Calculated properties

Ir2MnRh (I4/mmm, no. 139)
functional: r2SCAN
magnetic moment per atom: 0.00 Bohr magnetons per atom

Co3O7Ra2Y (P2/m, no. 10)
functional: r2SCAN+U
magnetic moment per atom: 0.19 Bohr magnetons per atom